Calculated properties

1. ε-OTi: r2SCAN, quasi-harmonic to first order average linear CTE at 300 K (r2SCAN) 6.7 10⁻⁶/K, mean linear CTE (300–1000 K, r2SCAN) 8.5 10⁻⁶/K, average Grüneisen parameter at 300 K (r2SCAN) 1.53, thermal pressure coefficient αK_T at 300 K calculated with r²SCAN 4.57 MPa/K; vs experiment: OTi (cubic NaCl type, Fm-3m): linear thermal expansion coefficient = 7.6 10⁻⁶/K
2. RaS2SeSn (Pnma): HSE06+D3 formation enthalpy -1.28 eV atom⁻¹